First-principles data

With DFT-HSE06, we obtain for oxygen interstitial in low-density a-InGaZnO4 with a density of 4.75 g cm⁻³ (at a site where it rests at charge 0 as a peroxide ion, with O bonded to Ga at 1.90 Å, In at 2.28 Å, and O bonded to Zn at 2.15 Å, In at 2.25 Å, In at 2.26 Å) (remark: a learned potential made the glass; not checked against measurements, and a related check on crystals missed; the RPA puts such levels lower in energy; one site in one model; includes a lasting rearrangement of the glass) a (2-/0) level's depth below the conduction band minimum of 1.12 eV.
Calculations on aqueous [Hg(C5H7O2)(H2O)]⁺ (linear, singlet, ligand bound by 1 C; ligand, in any protonation state: acetylacetonate) with B3LYP-D4/C-PCM with no outer waters yield a highest harmonic frequency of 3762 cm-1.
With harmonic transition-state theory on optB88-vdW//rev-vdW-DF2, we obtain for the reaction CHOH* → CH* + OH* on Al-terminated γ-TiAl(110) (remark: the same calculation in rev-vdW-DF2 missed its lab check on barriers) a base-10 logarithm of the forward reaction rate constant in s⁻¹ at 200 °C of 13.0, a base-10 logarithm of the forward reaction rate constant in s⁻¹ at 300 °C of 13.0, a base-10 logarithm of the forward reaction rate constant in s⁻¹ at 400 °C of 13.0 and a log10 of the reverse reaction rate per site in s⁻¹ at unit coverages and 300 °C of -6.8.
Calculations on the band of the Si-O stretch of O bonded to Hf and Si (mixed with the motion of the slab's own bonds; one mode per cell) at the reacting site after the step HfCl4 → HfCl3* + Cl* on bare α-quartz SiO2(0001), closed by siloxane bridges (A_cell = 1.4 nm²) with DFT-PBEsol (remark: the product may have lower forms) yield an average bond length for the stretching mode of 1.620 angstrom.
With ωB97M-V//ωB97X-D3(BJ), we obtain for the fragmentation pathway [WF3]⁺ → WF2 + [F]⁺ (gas phase) (remark: not checked against measurements; includes a large, rough spin-orbit shift; a ground state's spin is unsure; spin-contaminated) a reaction energy for dissociation at 0 K of 14.16 eV.
With DFT-r2SCAN, we obtain for an O atom (bonded to 2 In and 1 Ga; 2.66 Å from the defect) at an O vacancy holding one H (charge +1; as H on metal; the missing O was bonded to 1 In and 2 Ga; nearest metals Ga at 1.8 Å, In at 2.1 Å, Ga at 2.8 Å, Ga at 3.2 Å and Ga at 3.2 Å) in amorphous In-Ga-Zn oxide (In:Ga:Zn = 1:3:2) (remark: not checked against measurements; a learned potential made the glass; without the cell's charged background, about 0.2 eV higher per unit of positive charge; with the core hole its sign may differ) an initial-state O 1s core-level binding energy shift relative to the O average in the defect-free film of -0.10 eV and an initial-state O 1s core-level binding energy shift relative to the same atom in the defect-free structure of -0.17 eV.
With harmonic transition-state theory on r2SCAN+rVV10//rev-vdW-DF2, we obtain for the reaction CH3NHCHCH* → CH3NCHCH* + H* on Co/Si-terminated CoSi(100) (remark: the same calculation in rev-vdW-DF2 missed its lab check on barriers; the slab's lower magnetic state isn't used) a base-10 logarithm of the forward reaction rate constant in s⁻¹ at 200 °C of 6.2, a base-10 logarithm of the forward reaction rate constant in s⁻¹ at 300 °C of 7.3, a base-10 logarithm of the forward reaction rate constant in s⁻¹ at 400 °C of 8.1 and a log10 of the reverse reaction rate per site in s⁻¹ at unit coverages and 300 °C of 6.7.
With transition-state theory on PBEsol with r2SCAN+rVV10's prefactor, we obtain for a single W adatom on one layer of pseudomorphic Pd on Mo(110) (remark: not checked against measurements; the adatom is metastable, as it's lower once it enters or rearranges the surface; the added element's arrangement is assumed) a rate constant k_hop(25 °C) per path, easiest direction of 8e-06 s⁻¹, a rate constant k_hop(100 °C) per path, easiest direction of 0.032 s⁻¹, a rate constant k_hop(250 °C) per path, easiest direction of 390 s⁻¹ and a rate constant k_hop(400 °C) per path, easiest direction of 74000 s⁻¹.
With r2SCAN+rVV10, we obtain for a short-circuited Pt(001)/BaTiO3(001)/Pt(001) capacitor with a tetragonal P4mm film (single-domain BaO-terminated slab at -1% biaxial misfit strain, 17 cation layers thick, fcc Pt constrained to the slab's in-plane lattice, abrupt contacts) (remark: not checked against measurements) a minimum principal strain of the electrode matched to the film (tensile positive) of -0.2 % and an electrode ε1 (higher principal value, matched to film, tensile +) of -0.2 %.
Calculations on substitutional P on the Si site next to substitutional P on the Si site in β-Si3N4 (charge -1, spin 1/2, about C1 symmetry, nucleus: Si with 4 N at 1.72 to 1.74 Å, 2.59 Å from the atom with the most spin) with DD-PBE0 on HSE06 geometries (remark: this charge is never the stable one; the isotropic part lacks core polarization) yield a ²⁹Si a_iso of -12.1 MHz and an anisotropic HF interaction constant b for ²⁹Si (defined by A∥ = a + 2b) of -2.05 MHz.
With DFT-r2SCAN, we obtain for an In atom (bonded to 4 O; to 6 O without the defect; 2.47 Å from the defect) at an O vacancy (charge 0; the missing O was bonded to 4 In; nearest metals In at 1.7 Å, In at 1.8 Å, In at 2.5 Å, Zn at 2.9 Å and In at 2.9 Å) in amorphous oxide of In and Zn in the atomic ratio 1:2 (remark: not checked against measurements; a learned potential made the glass; includes a lasting rearrangement of the glass; with the core hole its sign may differ) an initial-state In 1s core-level binding energy shift relative to the In average in the defect-free film of 0.36 eV and an initial-state In 1s core-level binding energy shift relative to the same atom in the defect-free structure of 0.33 eV.
With rev-vdW-DF2, we obtain for Al(111) with one top-layer Al atom replaced by W a perpendicular height of tungsten measured from the outermost atoms of the clean surface of -0.31 angstrom, a shift of W from its lattice site of 0.31 angstrom, a nearest W–Al separation of 2.64 angstrom, a Bader charge on W of -2.15 e and a largest atomic displacement in the host lattice of 0.09 angstrom.